DFT results

Formula, System, Functional, Remark, Average length of the stretching bonds [Å]
α-cristobalite SiO2(101) with 4.9 single silanols per nm², "band of the O-H stretch of weakly hydrogen-bonded OH bonded to Si (2 modes per cell) at the reacting site after the step In-O-H* + HfCl4 → In-O-HfCl3* + HCl (earlier: InMe3 binds at O-H and loses Me as CH4, then H2O replaces the grafted group's Me with OH, releasing CH4 (twice)), 1.6 nm² cell", rev-vdW-DF2, the product may have lower forms, 0.978